Calculated properties

Calculations on the magnesium hafnium oxide Mg3Hf2O7 (space group No. 36) (+4.5% biaxial strain in the (001) plane, other dimensions held) with r2SCAN yield a mean NN distance of 2.076 Å, a shortest Hf–neighbor distance in the first coordination shell of 2.072 Å and a distance from Hf to its farthest first-shell neighbor of 2.163 Å.
With r2SCAN, we obtain for K2PbClF6 (space group No. 225) (at 2 GPa) an electronic density of states near the Fermi level (within about 0.2 eV) of 0.771 states/eV per atom.